Computed values

Formula; Symmetry; System; Method; Isomer shift against Ru metal (Ru) [mm/s]; Quadrupole coupling (Ru) [mm/s]; Field gradient Vzz (Ru) [×10²¹ V/m²]; Field gradient's asymmetry (Ru)
tetragonal TaMnRu2; P4/mmm, No. 123; Ru-99 Mossbauer data; r²SCAN; -0.12; -0.38; -4.85; 0.10